Computed values

At the r²SCAN+rVV10 level, BaTiO$_{3}$(100) [P4mm] on Ba$_{2}$PdF$_{6}$(100) [Cmce] shows a shortest interatomic distance across the interface of 2.02 Å.